Computed values

r2SCAN on HSE06 geometries predicts that V(O)-N(O) in rock salt MgO (charge 0, spin 1/2, about C2v symmetry, nucleus: Mg with 5 O at 2.02 to 2.10 Å, 3.12 Å from the atom with the most spin, mean of 2 alike) has a quadrupole coupling eQVzz/h of ²⁵Mg of 5.77 MHz and a net spin on the atom (in its Voronoi cell) of 0.122 electrons.